## Hf3S5Te (P3m1, trigonal), Sb replacing Te (Sb_Te), 1 in 4
HISS results
electronic density of states near the Fermi level (within about 0.4 eV): 0.124 states/eV per atom

## MgCr6P4 (P-6m2, hexagonal)
HSE06 results
electronic density of states near the Fermi level (within about 0.4 eV): 0.331 states/eV per atom
spin polarization near the Fermi level: -2.62 %
highest spin magnetic moment among all atomic sites: 1.879 μB

## ZrNbMn4 (F-43m)
r2SCAN+rVV10 results
electronic density of states near the Fermi level (within about 0.4 eV): 0.850 states/eV per atom
spin polarization near the Fermi level: 26.51 %
highest spin magnetic moment among all atomic sites: 1.988 μB

## V4Mo3 (R-3m, rhombohedral)
r2SCAN results
electronic density of states near the Fermi level (within about 0.4 eV): 0.941 states/eV per atom

## BaAuIn2Si (I4mm), neutral Ba vacancy, 25-atom cell
PBEsol results
electronic density of states near the Fermi level (within about 0.4 eV): 0.395 states/eV per atom

## HfZrGa6 (P4/mmm, tetragonal)
r2SCAN results
electronic density of states near the Fermi level (within about 0.4 eV): 0.376 states/eV per atom

## Hf3TiC3N (Amm2, orthorhombic)
r2SCAN results
electronic density of states near the Fermi level (within about 0.4 eV): 0.186 states/eV per atom

## BaPb3 (R-3m, rhombohedral)
rev-vdW-DF2 results
electronic density of states near the Fermi level (within about 0.4 eV): 0.525 states/eV per atom

## Y3NpH8 (Pm-3m, cubic)
PBEsol results
remark: not the ground state
electronic density of states near the Fermi level (within about 0.4 eV): 0.530 states/eV per atom
spin polarization near the Fermi level: 52.28 %
isotropic shear modulus μ (Hill approximation): 49.12 GPa
E_Hill: 124.0 GPa
frequency of the highest optical mode at Γ in the computed cell: 1135 cm⁻¹
highest spin magnetic moment among all atomic sites: 2.959 μB

## LuRhSn (P31m), neutral Lu vacancy, 27-atom cell
HSEsol results
electronic density of states near the Fermi level (within about 0.4 eV): 0.430 states/eV per atom

## In6Se3S5 (R3m, rhombohedral), N replacing S (N_S) (site 1 of 3), 1 in 10
HSE06 results
electronic density of states near the Fermi level (within about 0.4 eV): 0.101 states/eV per atom

## Ta2Si (I4/mcm), Zn substituting for Ta, 1 in 16
LDA results
electronic density of states near the Fermi level (within about 0.4 eV): 0.572 states/eV per atom

## VNi2Zn (P4/mmm, tetragonal)
AM05 results
electronic density of states near the Fermi level (within about 0.4 eV): 0.721 states/eV per atom

## CrB-type scandium monosilicide (Cmcm, orthorhombic), Fe replacing Sc (Fe_Sc), 1 in 14
r2SCAN+rVV10 results
electronic density of states near the Fermi level (within about 0.4 eV): 0.482 states/eV per atom
spin polarization near the Fermi level: -3.46 %
total spin magnetic moment of the cell: 3.084 μB
highest spin magnetic moment among all atomic sites: 3.032 μB

## WTi5C4Si2 (P3m1, trigonal), Bi replacing Si (Bi_Si) (next to 6 Ti), 1 in 8
r2SCAN+SOC results
electronic density of states near the Fermi level (within about 0.4 eV): 0.305 states/eV per atom

## Al3C (R-3m, rhombohedral), Si replacing Al (Si_Al) (12-fold site), 1 in 21
r2SCAN results
electronic density of states near the Fermi level (within about 0.4 eV): 0.208 states/eV per atom

## Nb4ZnAlC2 (P-6m2, hexagonal), Ta replacing Nb (Ta_Nb) (site 1 of 2), 1 in 16
r2SCAN+SOC results
electronic density of states near the Fermi level (within about 0.4 eV): 0.424 states/eV per atom

## Ag3Cl5 (C2/m, monoclinic)
TM results
electronic density of states near the Fermi level (within about 0.4 eV): 0.396 states/eV per atom

## B3N2As (P3m1, trigonal), Ge replacing As (Ge_As) (site 2 of 2), 1 in 8
r2SCAN+SOC results
electronic density of states near the Fermi level (within about 0.4 eV): 0.074 states/eV per atom

## Rh2Pt4In7Sn (Pm, monoclinic)
vdW-DF2 results
electronic density of states near the Fermi level (within about 0.4 eV): 0.493 states/eV per atom

## Y2HfP3 (P-3m1, trigonal), neutral He interstitial (He_i), 24-atom cell
r2SCAN results
electronic density of states near the Fermi level (within about 0.4 eV): 0.231 states/eV per atom

## Y6BiSe5 (C2/m, monoclinic), S replacing Se (S_Se) (site 2 of 3), 1 in 15
r2SCAN results
electronic density of states near the Fermi level (within about 0.4 eV): 0.446 states/eV per atom

## Sn2SSe2Te (Imm2, orthorhombic)
MS1 results
electronic density of states near the Fermi level (within about 0.4 eV): 0.149 states/eV per atom

## Mo3ReS6Te2 (Pmm2), Cl substituting for S (site 2 of 3), 16.7% Cl
LDA results
electronic density of states near the Fermi level (within about 0.4 eV): 0.269 states/eV per atom

## CeCrS3 (Pnma, orthorhombic)
MS0 results
electronic density of states near the Fermi level (within about 0.4 eV): 0.275 states/eV per atom
spin polarization near the Fermi level: 83.26 %
highest spin magnetic moment among all atomic sites: 2.874 μB

## SrAu4Zn6 (P-6m2, hexagonal), Cd replacing Au (Cd_Au) (9-fold site), 8.33% Cd
MS-B86bl results
electronic density of states near the Fermi level (within about 0.4 eV): 0.357 states/eV per atom

## Sr2Au4AgZn3 (P-4m2, tetragonal)
TM results
electronic density of states near the Fermi level (within about 0.4 eV): 0.388 states/eV per atom

## Hf4MoC3N2 (R-3m, rhombohedral), B replacing N (B_N), 1 in 6
MS-PBEl results
electronic density of states near the Fermi level (within about 0.4 eV): 0.248 states/eV per atom

## La3RhIn3Sn2 (P31m), neutral He interstitial, 27-atom cell
GAM results
electronic density of states near the Fermi level (within about 0.4 eV): 0.635 states/eV per atom

## Sc4Pt3Ga (R-3m, rhombohedral), neutral Pt-site vacancy (V_Pt) (8-fold site), 32-atom cell
PBEsol results
electronic density of states near the Fermi level (within about 0.4 eV): 0.659 states/eV per atom

## TiPdGe (P31m, trigonal), Nb replacing Pd (Nb_Pd), 1 in 9
HSE06 results
remark: doubtful: the average over energy may be far from the value at the Fermi level itself, and can even change the other way
electronic density of states near the Fermi level (within about 0.4 eV): 0.381 states/eV per atom

## Ag5Sn (R32, rhombohedral), Pb replacing Sn (Pb_Sn), 25% Pb
AM05 results
electronic density of states near the Fermi level (within about 0.4 eV): 0.274 states/eV per atom